First-principles data

1. monoclinic silicon (C2/m), (010)-plane biaxial strain: +3.6%, cell clamped out of plane: LDA minimum optical phonon frequency ω_min at the Γ point (imaginary modes negative) 100.6 1/cm
2. rhombohedral Pt4Pd2Co (R3m): MACE-MPA-0 (machine-learned potential) minimum optical phonon frequency ω_min at the Γ point (imaginary modes negative) 33.40 1/cm
3. rhombohedral SnMgPb2S4 (R-3m): PBEsol minimum optical phonon frequency ω_min at the Γ point (imaginary modes negative) 41.27 1/cm
4. tetragonal GaZn3Ni4Ba2 (P-4m2): SevenNet-0 (machine-learned potential) minimum optical phonon frequency ω_min at the Γ point (imaginary modes negative) 13.81 1/cm
5. Ag2Ge3 (P63/mmc): PET-OMAD-S (machine-learned potential) minimum optical phonon frequency ω_min at the Γ point (imaginary modes negative) 16.77 1/cm
6. tetragonal Pt4ScEu3 (P4/mmm): SevenNet-0 (machine-learned potential) minimum optical phonon frequency ω_min at the Γ point (imaginary modes negative) 28.41 1/cm
7. trigonal Cd4S2SeTe (P3m1), -1% [0001] uniaxial strain: PBEsol minimum optical phonon frequency ω_min at the Γ point (imaginary modes negative) 24.21 1/cm
8. monoclinic ordered Hg0.6Zn0.4Te (Cm): PET-OMat-S (machine-learned potential) minimum optical phonon frequency ω_min at the Γ point (imaginary modes negative) 23.80 1/cm